compound & system & method & remark & sample-to-sample σ of the lowest-site formation energy plus long-range migration barrier, q = +1 [eV] \\
\hline
H_i in amorphous InGaZnO$_{4}$ & E$_{F}$ − E$_{CBM}$ = 0, Δμ = 0 with respect to ½H$_{2}$ & DD-PBE0 & a learned potential made the glass; the activation energy is too high, to judge by measurements & 0.08 \\